* cation-codoped polar orthorhombic ZrO₂ containing Ga (6.25% of cation sites) and Nb (6.25% of cation sites), stress-free, one quasi-random Zr28Ga2Nb2O64 cell, single domain, axis 1 the long one and 3 along the polarization as counted from fluorite: DFT-LDA (remark: not checked against measurements) piezoelectric coefficient e33 -1.92 C/m², piezoelectric coefficient e31 -1.79 C/m², piezoelectric coefficient e32 -2.00 C/m², piezoelectric coefficient e15 -0.25 C/m², piezoelectric coefficient e24 0.93 C/m²
* polar orthorhombic (Pca21) Hf₀.₅Zr₀.₅O₂ with Ce on 6.25% of the cation sites, (111) film at 0% biaxial strain, one quasi-random Hf15Zr15Ce2O64 cell, single domain, axis 1 the long one and 3 along the polarization as counted from fluorite: r2SCAN meta-GGA (remark: not checked against measurements) piezoelectric coefficient e33 -1.39 C/m², piezoelectric coefficient e31 -1.82 C/m², piezoelectric coefficient e32 -1.64 C/m², piezoelectric coefficient e15 -0.25 C/m², piezoelectric coefficient e24 0.68 C/m²
* polar orthorhombic (Pca21) ZrO2 with Yb on 6.25% of the cation sites and compensating vacancies on 1.56% of the O sites, stress-free, one quasi-random Zr30Yb2O63 cell, single domain, axis 1 the long one and 3 along the polarization as counted from fluorite: DFT (PBEsol) (remark: not checked against measurements) piezoelectric coefficient e33 -1.35 C/m², piezoelectric coefficient e31 -1.14 C/m², piezoelectric coefficient e32 -1.62 C/m², piezoelectric coefficient e15 -0.18 C/m², piezoelectric coefficient e24 0.75 C/m²
* polar orthorhombic (Pca21) ZrO2 with Zn on 3.12% of the cation sites and compensating vacancies on 1.56% of the O sites, (001) film at -2% biaxial strain, one quasi-random Zr31ZnO63 cell, single domain, axis 1 the long one and 3 along the polarization as counted from fluorite: DFT (PBEsol) (remark: not checked against measurements; functionals disagree widely) piezoelectric coefficient e33 -0.84 C/m²